Calculated properties

HSE06 gives FePdSb (space group P4/nmm, No. 129) (remark: doubtful: it includes the strain energy of another functional's geometry) a formation energy per atom of -0.33 eV/atom.
r2SCAN predicts that Fe3Pt12Cu (space group P4/mmm, No. 123) (remark: not the ground state) has a formation energy per atom of -0.26 eV/atom.
r2SCAN+D3(BJ) gives NbO3 (space group P21/m, No. 11) a formation energy per atom of -2.22 eV/atom.
PBEsol gives BaIn2Te4 (space group I422, No. 97) a formation energy per atom of -0.74 eV/atom.